When KSc2NbO6 [R3] is calculated with DFT (LDA) (remark: doubtful), the electron effective mass is 3.03 m_0.
When ReMo₃Se₈ [P6̄m2] is calculated with rVV10, the N(E) within ~0.4 eV of EF is 0.344 states/eV per atom, the arithmetic mean of the Voigt and Reuss shear moduli is 27.15 GPa, the Young's modulus (Voigt–Reuss–Hill average) is 67.76 GPa, the C11 is 122.5 GPa, the C12 is 30.38 GPa and the C13 is 17.84 GPa.
We ran DFT-PBEsol on TiWRu₆ [P4/mmm] and found that its atomic volume is 13.9 Å³ per atom.
We ran DFT-PBEsol on Heusler HfPd2Sn [Fm-3m] and found that its N(E) within ~0.2 eV of EF is 0.401 states/eV per atom and its Fermi-surface average of vF is 5.239 10⁵ m/s.